Computed values

MnCuTlSe₂ in I-4m2, no. 119, neutral selenium vacancy defect, 25-atom simulation cell by DFT (PBEsol) (remark: not the ground state; doubtful: the moment doesn't fit the electron count, so bands are partly filled on this k-mesh) → net spin magnetic moment per cell 23.15 μB, maximum site-projected spin moment 3.985 μB
ZnLaPO in P4/nmm, no. 129 by DFT-LDA → calculated energy band gap 0.51 eV [observed: band gap 1.5 eV (approximate)]
GaZrSe (100) in P4/nmm, no. 129, 3.7-Å-thick slab by DFT (PBEsol) → electronic DOS in a window of about ±0.2 eV centered on the Fermi energy 0.509 states/eV per atom
Rh₅ZrSc₄ (101) in P4/mmm, no. 123, 12.4-Å-thick slab by r2SCAN meta-GGA → electronic DOS in a window of about ±0.2 eV centered on the Fermi energy 0.635 states/eV per atom
IrSr₂Ge in Amm2, no. 38 by DFT (PBEsol) → electronic DOS in a window of about ±0.4 eV centered on the Fermi energy 0.607 states/eV per atom
In₄AgAu in P4/mmm, no. 123, neutral silver vacancy defect, 24-atom simulation cell by HSE06 hybrid DFT → electronic DOS in a window of about ±0.4 eV centered on the Fermi energy 0.324 states/eV per atom
Sr2Pd4GeBi3 in P-4m2 by SCAN → electronic DOS in a window of about ±0.4 eV centered on the Fermi energy 0.481 states/eV per atom
Zn₃Ni₂IrZr₃ (10-10) in P-62m, no. 189, 6.1-Å-thick slab by r2SCAN meta-GGA → average nearest-neighbor distance 2.535 Å, film thickness (nucleus to nucleus) 4.487 Å, minimum interatomic distance 2.446 Å